First-principles data

Calculations on Mo5Ru3Ni2 (space group Cm, monoclinic) (at p = 7.5 GPa) with DFT-r2SCAN yield a mean atomic volume of 13.6 Å^3/atom.

With DFT-r2SCAN, we obtain for Pd6Si (space group P4/mmm) a mean atomic volume of 15.1 Å^3/atom.

Calculations on AgSn (space group Pm-3m) with PET-MAD-S 1.6 (machine-learned potential) yield a mean atomic volume of 22.0 Å^3/atom.

Calculations on ZrNbV2Ge2 (space group P4mm) with DFT-r2SCAN yield a mean atomic volume of 16.1 Å^3/atom.

Calculations on CdPbCl6 (space group R-3, rhombohedral) with SevenNet-0+D3(BJ) (machine-learned potential) yield a mean atomic volume of 25.9 Å^3/atom.

With DFT-PBEsol, we obtain for Si2C3 (space group C2/m) (+1% uniaxial strain along [100]) a mean atomic volume of 9.9 Å^3/atom.

With DFT-r2SCAN, we obtain for Ga2AlP3 (space group Cm, monoclinic) (at p = 2 GPa) a mean atomic volume of 19.9 Å^3/atom.

Calculations on Cs2SrBe2F8 (space group R-3m, rhombohedral) with DFT-HSE06 yield a mean atomic volume of 16.5 Å^3/atom.